Simulation summary

Formula  Symmetry  Case  Functional  Remark  CBM effective mass [m_0]  experimental value
orthorhombic CdZnGeO₄  No. 74  -  PBE  -  0.20  -
wurtzite cuprous chloride  -  -  PBE+D3  -  0.23  CuCl (phase not stated): electron mass = 0.43 m_e (derived from exciton-electron collision model and exciton reduced mass 0.39, H-band luminescence shift)
PbGe3Se4  Pm  +3% biaxial strain in the (001) plane  GLLB-SC  doubtful  0.33  -
orthorhombic ordered Sn₀.₅Si₀.₅O₂  No. 30  -  PBE  -  0.26  -
orthorhombic ordered Hf₀.₅Ti₀.₅O₂  No. 26  under biaxial strain of +1.5% in the (100) plane, other dimensions fixed  PBEsol  -  1.29  -
cubic CaTiO3  Pm-3m  -  GLLB-SC  -  0.72  -
wurtzite AlN  P63mc  -2.4% uniaxial strain along [11-20]  PBE  -  0.31  -
monoclinic ZnHfSi₂O₇  No. 5  -  PBEsol  -  0.49  -
monoclinic zirconium(IV) chloride  No. 13  under uniaxial strain of -1% in the [100] direction  LDA  doubtful  3.11  -
monoclinic Al₆P₄SbAs  No. 8  -  rVV10  doubtful  0.33  -
Lu2YAlO6  I4/m  -  revPBE  -  0.37  -
2H-SiC  P63mc  +1.6% biaxial strain in the (10-10) plane  PBE+D3  -  0.37  unstrained SiC (α, wurtzite, P63mc): electron mass = 0.6 m_e